Calculated properties

At the r2SCAN with half a core hole level, an O atom (neighbours Zn at 1.97 Å (which has 4 O), Ga at 1.99 Å (5 O), In at 2.13 Å (5 O), Zn at 2.16 Å (5 O)) in InGaZnO4 with an amorphous structure (quenched, defect-free, sample ID 2, 1 eV broadening applied, energy calibrant: measured ZnO peak) (remark: such values missed their lab check; a learned potential made the glass) shows a rising-edge energy at 0.25 Mb in the O K-edge absorption spectrum of 531.60 eV, a centre of gravity of the oxygen K-edge X-ray absorption spectrum over 528–548 eV of 538.72 eV, a photon energy of the 1st of 2 absorption maxima at the oxygen K edge of 533.3 eV and an absorption peak position E_peak at the O K edge (peak 2 of 2) of 535.8 eV.